When orthorhombic Mg<sub>5</sub>Pr<sub>4</sub>Ge<sub>6</sub> (Cmc2<sub>1</sub>, #36) is calculated with HSE (remark: 4f levels left out), the computed band gap is 0.00 eV. We ran HSE on triclinic Ba<sub>3</sub>Ni<sub>6</sub>V<sub>2</sub>O<sub>24</sub>As<sub>4</sub> (P1, #1) and found that its computed band gap is 4.45 eV.